According to rev-vdW-DF2//r²SCAN+rVV10, the reaction N-H* + SiMe2(NMe2)2 → N-SiMe(NMe2)2* + CH4 (first ligand exchange) on β-Si3N4 (0001) surface with NH2 and NH densities of 6.0 and 6.0 nm⁻², respectively (1.50 nm² slab cell) (remark: r2SCAN+rVV10 missed its lab check on barriers) has an activation barrier (from the adsorbed state) of 2.70 eV, a transition-state energy (relative to the separated reactants) of 2.16 eV, a reverse barrier (from the adsorbed products) of 3.32 eV and an overall barrier (largest rise from any state to a later one, desorption included) of 2.70 eV.

According to transition-state theory on ωB97M-V//r²SCAN+rVV10, the reaction O-H* + SiMe3Cl → O-SiMe3* + HCl (first ligand exchange) on amorphous SiO2 with 4.1 OH per nm² (1.45 nm² cell) (remark: r2SCAN+rVV10 missed its lab check on barriers; one patch of a glass that a learned potential made; the reference surface relaxed to a lower form) has a log10 of the rate of crossing the barrier in s⁻¹ (from the gas at 1 Torr, per free site, 100 °C) of -7.2, a log10 of the rate of crossing the barrier in s⁻¹ (from the gas at 1 Torr, per free site, 200 °C) of -5.6, a log10 of the rate of crossing the barrier in s⁻¹ (from the gas at 1 Torr, per free site, 300 °C) of -4.6, a log10 of the rate of crossing the barrier in s⁻¹ (from the gas at 1 Torr, per free site, 400 °C) of -3.9, a log10 of the rate constant of crossing the barrier in s⁻¹ (from the adsorbed state, 100 °C) of -6.3 and a log10 of the rate constant of crossing the barrier in s⁻¹ (from the adsorbed state, 200 °C) of -2.5.

At the a collision-limit estimate on ωB97M-V//PBE0-D3(BJ) level, the gas-phase reaction RuCpEt(CO)2 → RuCpEt(CO) + CO (remark: not checked against measurements) shows a log10 of an upper bound on the high-pressure rate constant in s⁻¹ (200 °C) of 3.2, a log10 of an upper bound on the high-pressure rate constant in s⁻¹ (300 °C) of 5.8 and a log10 of an upper bound on the high-pressure rate constant in s⁻¹ (400 °C) of 7.6.

At the rev-vdW-DF2 level, a two-quintuple-layer α-In2Se3 slab with stacking sequence AcBbA-BcCaB and both tetrahedral sides adjoining the van der Waals gap (4 GPa out-of-plane compression, bottom-to-top site notation, anions capitalized) (remark: not checked against measurements; a layer's own planes slip at some shifts, so it may keep its form only by symmetry) shows a valence band maximum relative to the vacuum above of -6.559 eV and a conduction band minimum relative to the vacuum above of -6.070 eV.

At the r2SCAN level, LaIr3B2 (P6/mmm) (after r2SCAN structural relaxation) shows a product ρλ of resistivity and mean free path (constant mean free path, along a) of 23.5 ×10⁻¹⁶ Ω m², a product ρλ of resistivity and mean free path (constant mean free path, along c) of 11.3 ×10⁻¹⁶ Ω m² and a product ρλ of resistivity and mean free path (constant mean free path, from the conductivity's mean over directions) of 17.3 ×10⁻¹⁶ Ω m².

According to DD-r²SCAN, a substitutional Sn impurity at the Si site (Sn(Si)) in sinoite (Si2N2O) (μ_tot(q = 0) = 0 μB, μ_tot(q = -1) = 1 μB) (remark: one charge is never the lowest (negative U); one vibration describes it poorly; such barriers missed their lab check, and real ones can be far lower) has a classical capture barrier from the configuration-coordinate curves (electron capture at charge 0) of 0.04 eV, a Marcus capture barrier (electron capture at charge 0) of 0.00 eV and a Marcus capture barrier (hole capture at charge -1) of 2.37 eV.

At the harmonic transition-state theory on rev-vdW-DF2 level, the reaction Ru(EtCp)(dmpd)* → Ru(EtCp)* + dmpd* on Ru(0001) precovered with 1.3 dmpd per nm² (1.59 nm² cell, dmpd: 2,4-dimethylpentadienyl) (remark: this method missed its lab check on clean surfaces' barriers; any barrier to entering the layer is left out; only an estimate, as no saddle converged; may be too fast, as any rise to the separated fragments isn't counted) shows a log10 of the reaction probability per collision from the gas (300 °C, if the layer doesn't block it) of -3.9.

At the HSE06 level, a Co interstitial (Co(i)) in monoclinic HfO2 (energetically preferred configuration in each charge state) (remark: not checked against measurements) shows a transition level above valence band (+2/+1) of 3.05 eV, a pressure coefficient of the transition level's height above the valence band (+2/+1) of 2 meV/GPa and a pressure coefficient of the transition level's depth below the conduction band (+2/+1) of -2 meV/GPa.